r2SCAN+U gives orthorhombic W₁₂VIn₁₁O₄₈ [Cmmm, No. 65] a shear modulus of 93 GPa and a Young's modulus of 243 GPa.
DFT (r2SCAN) gives ZrCuCd [Cmcm] a shear modulus of 41 GPa and a Young's modulus of 107 GPa.
r2SCAN+rVV10 predicts that PbCu2HgTeSe3 [Cm] has a shear modulus of 16 GPa and a Young's modulus of 44 GPa.
In the lab, AgGaS2 (I-42d) shows a shear modulus of 19 GPa and a Young's modulus of 52 GPa. r2SCAN+rVV10 predicts that chalcopyrite silver gallium sulfide [I-42d, No. 122] has a shear modulus of 18 GPa and a Young's modulus of 50 GPa.
r2SCAN+rVV10 gives Ga2Se5 [C2/m] a shear modulus of 16 GPa and a Young's modulus of 39 GPa.
DFT (r2SCAN) predicts that UTi4N4 [I4/m] has a shear modulus of 111 GPa and a Young's modulus of 282 GPa.
r2SCAN+rVV10 gives Sr2Fe2O5 [Pbam] a shear modulus of 62 GPa and a Young's modulus of 159 GPa.
r2SCAN+rVV10 predicts that sigma-AlNb₂ has a shear modulus of 92 GPa and a Young's modulus of 233 GPa.
r2SCAN+rVV10 gives CrTiN2 [R-3m] a shear modulus of 197 GPa and a Young's modulus of 480 GPa.
r2SCAN+rVV10 gives tetragonal ThAsS [P4/nmm, No. 129] a shear modulus of 55 GPa and a Young's modulus of 142 GPa.
DFT (r2SCAN) gives Hf3TaGa2 [Fmm2] a shear modulus of 89 GPa and a Young's modulus of 221 GPa.
DFT (r2SCAN) predicts that triclinic TaZrHf₁₄O₃₂ [P1, No. 1] has a shear modulus of 101 GPa and a Young's modulus of 263 GPa.